## Cs2TlP in Imm2
r2SCAN + SOC results
valence-band spin-splitting energy: 19 meV
coefficient α of the SOC-induced valence-band spin splitting: 0.35 eV Å
spin-splitting energy ΔE (CB): 25 meV
k-linear conduction-band spin-splitting coefficient: 0.35 eV Å

## SrBr2·2H2O in #15
r2SCAN + SOC results
valence-band spin-splitting energy: 0.00 meV
coefficient α of the SOC-induced valence-band spin splitting: 0.00 eV Å
spin-splitting energy ΔE (CB): 0.00 meV
k-linear conduction-band spin-splitting coefficient: 0.00 eV Å

## Na3Y3TeS8 in #166
r2SCAN + SOC results
valence-band spin-splitting energy: 0.00 meV
coefficient α of the SOC-induced valence-band spin splitting: 0.00 eV Å
spin-splitting energy ΔE (CB): 0.00 meV
k-linear conduction-band spin-splitting coefficient: 0.00 eV Å

## C16H10N2OS in #2
r2SCAN + SOC results
valence-band spin-splitting energy: 0.00 meV
coefficient α of the SOC-induced valence-band spin splitting: 0.00 eV Å
spin-splitting energy ΔE (CB): 0.00 meV
k-linear conduction-band spin-splitting coefficient: 0.00 eV Å

## NaLiTl2Cl8 in #82
r2SCAN + SOC results
valence-band spin-splitting energy: 0.00 meV
spin-splitting energy ΔE (CB): 0.00 meV

## C10H12BrNO2 in #4
r2SCAN + SOC results
valence-band spin-splitting energy: 0.00 meV
spin-splitting energy ΔE (CB): 0.00 meV

## C14H12N2O4Pb in #2
r2SCAN + SOC results
valence-band spin-splitting energy: 0.00 meV
coefficient α of the SOC-induced valence-band spin splitting: 0.00 eV Å
spin-splitting energy ΔE (CB): 0.00 meV
k-linear conduction-band spin-splitting coefficient: 0.00 eV Å

## BaBiSbO6 in #163
r2SCAN + SOC results
valence-band spin-splitting energy: 0.00 meV
coefficient α of the SOC-induced valence-band spin splitting: 0.00 eV Å
spin-splitting energy ΔE (CB): 0.00 meV
k-linear conduction-band spin-splitting coefficient: 0.00 eV Å

## BaNb2O6 in Pbam
r2SCAN + SOC results
valence-band spin-splitting energy: 0.00 meV
coefficient α of the SOC-induced valence-band spin splitting: 0.00 eV Å
spin-splitting energy ΔE (CB): 0.00 meV
k-linear conduction-band spin-splitting coefficient: 0.00 eV Å

## α-zirconium sulphate
r2SCAN + SOC results
valence-band spin-splitting energy: 0.00 meV
coefficient α of the SOC-induced valence-band spin splitting: 0.00 eV Å
spin-splitting energy ΔE (CB): 0.00 meV
k-linear conduction-band spin-splitting coefficient: 0.00 eV Å

## CsPbGaF6 in #149
r2SCAN + SOC results
valence-band spin-splitting energy: 4 meV
spin-splitting energy ΔE (CB): 0.00 meV

## Cs2RbCo(CN)6 in #14
r2SCAN + SOC results
valence-band spin-splitting energy: 0.00 meV
coefficient α of the SOC-induced valence-band spin splitting: 0.00 eV Å
spin-splitting energy ΔE (CB): 0.00 meV
k-linear conduction-band spin-splitting coefficient: 0.00 eV Å